formula & space group & system & functional & remark & result \\
\hline
C-type Y2O3 & - & Al_Y, Y site surrounded by 6 O atoms averaging 2.28 Å away, m_tot(q = 0) = 0 μB, m_tot(q = -1) = 1 μB & HSE06 hybrid DFT & from an extrapolated curve; such barriers missed their lab check, and real ones can be far lower & Marcus capture barrier (electron capture at charge 0) 0.14 eV \\
diamond cubic Si & Fd-3m & Te on Si's site next to interstitial C, net spin 1 μB at charge +1 and 0 μB at charge 0 & DD-r²SCAN & such barriers missed their lab check, and real ones can be far lower & Marcus capture barrier (electron capture at charge +1) 0.55 eV; Marcus capture barrier (hole capture at charge 0) 0.65 eV \\
alpha-Al2O3 & R-3c & Mo on Al's site, net spin 3 μB at charge 0 and 2 μB at charge -1 & DD-r²SCAN & the carrier changes its orbital on the way; such barriers missed their lab check, and real ones can be far lower & Marcus capture barrier (electron capture at charge 0) 0.24 eV \\